Crystal & Case & Method & Remark & Result \\
\hline
gas-phase reaction [In(OiPr)]2 → 2 In(OiPr) & - & CCSD(T)//PBE0-D3(BJ) & not checked against measurements & dissociation enthalpy at 298 K 159.5 kJ/mol \\
gas-phase reaction [Mo(NH2)5]2 → 2 Mo(NH2)5 & - & PBE0-D3(BJ) & not checked against measurements; a ground state's spin is unsure & dissociation enthalpy at 298 K 54.3 kJ/mol; reaction entropy at 298 K and 1 bar 213 J/(mol K) \\
gas-phase reaction Mo2F10 → 2 MoF5 & - & ωB97M-V//PBE0-D3(BJ) & not checked against measurements; a ground state's spin is unsure & dissociation enthalpy at 298 K 119.3 kJ/mol \\
gas-phase reaction [Li(NEtMe)]2 → 2 Li(NEtMe) & - & ωB97M(2)//PBE0-D3(BJ) & not checked against measurements & dissociation enthalpy at 298 K 223.8 kJ/mol \\
the gas-phase reaction [CdCl2]2 → 2 CdCl2 & - & ωB97M(2)//PBE0-D3(BJ) & not checked against measurements & dissociation enthalpy at 298 K 93.1 kJ/mol \\
gas-phase reaction [Cu(NEt2)]2 → 2 Cu(NEt2) & - & ωB97M-V//PBE0-D3(BJ) & not checked against measurements; unsure, as CCSD(T) disagrees & dissociation enthalpy at 298 K 246.0 kJ/mol; Gibbs energy of reaction at 298 K and 1 bar 188 kJ/mol; Gibbs energy of reaction at 500 K and 1 bar 148 kJ/mol; Gibbs energy of reaction at 700 K and 1 bar 108 kJ/mol \\
the gas-phase reaction [Pb(NEt2)2]2 → 2 Pb(NEt2)2 & - & r2SCAN-D4//PBE0-D3(BJ) & not checked against measurements & dissociation enthalpy at 298 K 134.5 kJ/mol \\
the gas-phase reaction [Ga(OtBu)3]2 → 2 Ga(OtBu)3 & - & PBE0-D3(BJ) & not checked against measurements & dissociation enthalpy at 298 K 196.4 kJ/mol; reaction entropy at 298 K and 1 bar 223 J/(mol K) \\
gas-phase reaction [Ba(NEt2)2]2 → 2 Ba(NEt2)2 & - & ωB97M-V//PBE0-D3(BJ) & not checked against measurements & dissociation enthalpy at 298 K 203.0 kJ/mol; Gibbs energy of reaction at 298 K and 1 bar 134 kJ/mol; Gibbs energy of reaction at 500 K and 1 bar 85 kJ/mol; Gibbs energy of reaction at 700 K and 1 bar 37 kJ/mol \\
gas-phase reaction [Be(OH)2]2 → 2 Be(OH)2 & - & CCSD(T)//PBE0-D3(BJ) & not checked against measurements & dissociation enthalpy at 298 K 218.8 kJ/mol \\
gas-phase reaction Mo2Cl8 → 2 MoCl4 & - & ωB97M(2)//PBE0-D3(BJ) & not checked against measurements; a ground state's spin is unsure & dissociation enthalpy at 298 K 58.4 kJ/mol \\
gas-phase reaction [Pb(NEtMe)2]2 → 2 Pb(NEtMe)2 & - & ωB97M-V//PBE0-D3(BJ) & not checked against measurements & dissociation enthalpy at 298 K 143.4 kJ/mol; Gibbs energy of reaction at 298 K and 1 bar 81 kJ/mol; Gibbs energy of reaction at 500 K and 1 bar 38 kJ/mol; Gibbs energy of reaction at 700 K and 1 bar -4 kJ/mol \\
gas-phase reaction [VMe4]2 → 2 VMe4 & - & ωB97M-V//PBE0-D3(BJ) & not checked against measurements; spin-contaminated; a ground state's spin is unsure; the dimer is a loose pair & dissociation enthalpy at 298 K 7.2 kJ/mol; Gibbs energy of reaction at 298 K and 1 bar -40 kJ/mol; Gibbs energy of reaction at 500 K and 1 bar -76 kJ/mol; Gibbs energy of reaction at 700 K and 1 bar -113 kJ/mol \\
gas-phase reaction Ti2I8 → 2 TiI4 & - & ωB97M-V//PBE0-D3(BJ) & not checked against measurements & dissociation enthalpy at 298 K 19.7 kJ/mol \\
gas-phase reaction [Sr(Me-amd)2]2 → 2 Sr(Me-amd)2 & Me-amd: N,N'-dimethylacetamidinato & r2SCAN-D4//PBE0-D3(BJ) & not checked against measurements & dissociation enthalpy at 298 K 181.5 kJ/mol \\
the gas-phase reaction [WMe5]2 → 2 WMe5 & - & ωB97M-V//PBE0-D3(BJ) & not checked against measurements; unsure, as CCSD(T) disagrees & dissociation enthalpy at 298 K 19.4 kJ/mol; Gibbs energy of reaction at 298 K and 1 bar -65 kJ/mol; Gibbs energy of reaction at 500 K and 1 bar -120 kJ/mol; Gibbs energy of reaction at 700 K and 1 bar -174 kJ/mol \\
gas-phase reaction [AlMe2(OiPr)]2 → 2 AlMe2(OiPr) & - & CCSD(T)//PBE0-D3(BJ) & not checked against measurements & dissociation enthalpy at 298 K 255.3 kJ/mol \\
gas-phase reaction [CdEt2]2 → 2 CdEt2 & - & ωB97M(2)//PBE0-D3(BJ) & not checked against measurements; the dimer is a loose pair & dissociation enthalpy at 298 K 29.7 kJ/mol \\
gas-phase reaction [V(NMe2)4]2 → 2 V(NMe2)4 & - & PBE0-D3(BJ) & not checked against measurements; a ground state's spin is unsure; the dimer is a loose pair & dissociation enthalpy at 298 K 19.5 kJ/mol; reaction entropy at 298 K and 1 bar 172 J/(mol K) \\
the gas-phase reaction [Ag(iPr-amd)]2 → 2 Ag(iPr-amd) & iPr-amd: N,N'-diisopropylacetamidinato & ωB97M(2)//PBE0-D3(BJ) & not checked against measurements & dissociation enthalpy at 298 K 320.5 kJ/mol \\
the gas-phase reaction [Zr(NMe2)4]2 → 2 Zr(NMe2)4 & - & r2SCAN-D4//PBE0-D3(BJ) & not checked against measurements & dissociation enthalpy at 298 K 66.3 kJ/mol \\
gas-phase reaction [BCl2(NEt2)]2 → 2 BCl2(NEt2) & - & CCSD(T)//PBE0-D3(BJ) & not checked against measurements & dissociation enthalpy at 298 K 48.4 kJ/mol \\
gas-phase reaction [AlH2I]2 → 2 AlH2I & - & ωB97M(2)//PBE0-D3(BJ) & not checked against measurements & dissociation enthalpy at 298 K 120.1 kJ/mol \\
the gas-phase reaction [Ga(CF3)3]2 → 2 Ga(CF3)3 & - & ωB97M(2)//PBE0-D3(BJ) & the dimer is a loose pair & dissociation enthalpy at 298 K 89.7 kJ/mol \\
gas-phase reaction [BeMe2]2 → 2 BeMe2 & - & ωB97M(2)//PBE0-D3(BJ) & not checked against measurements & dissociation enthalpy at 298 K 63.6 kJ/mol \\
gas-phase reaction [Au(Me-amd)]2 → 2 Au(Me-amd) & Me-amd: N,N'-dimethylacetamidinato & PBE0-D3(BJ) & not checked against measurements & dissociation enthalpy at 298 K 468.2 kJ/mol; reaction entropy at 298 K and 1 bar 225 J/(mol K) \\
gas-phase reaction [BMe2(OEt)]2 → 2 BMe2(OEt) & - & PBE0-D3(BJ) & not checked against measurements & dissociation enthalpy at 298 K 24.9 kJ/mol; reaction entropy at 298 K and 1 bar 232 J/(mol K) \\
gas-phase reaction [Zr(OMe)4]2 → 2 Zr(OMe)4 & - & r2SCAN-D4//PBE0-D3(BJ) & not checked against measurements & dissociation enthalpy at 298 K 133.5 kJ/mol \\
gas-phase reaction Nb2I10 → 2 NbI5 & - & ωB97M-V//PBE0-D3(BJ) & not checked against measurements & dissociation enthalpy at 298 K 63.8 kJ/mol \\
gas-phase reaction [Sn(NEtMe)2]2 → 2 Sn(NEtMe)2 & - & r2SCAN-D4//PBE0-D3(BJ) & not checked against measurements & dissociation enthalpy at 298 K 116.9 kJ/mol \\
gas-phase reaction [CaCl2]2 → 2 CaCl2 & - & ωB97M-V//PBE0-D3(BJ) & not checked against measurements & dissociation enthalpy at 298 K 217.6 kJ/mol; Gibbs energy of reaction at 298 K and 1 bar 169 kJ/mol; Gibbs energy of reaction at 500 K and 1 bar 138 kJ/mol; Gibbs energy of reaction at 700 K and 1 bar 108 kJ/mol \\
gas-phase reaction [ZnMe(OAc)]2 → 2 ZnMe(OAc) & - & PBE0-D3(BJ) & not checked against measurements & dissociation enthalpy at 298 K 86.9 kJ/mol; reaction entropy at 298 K and 1 bar 173 J/(mol K) \\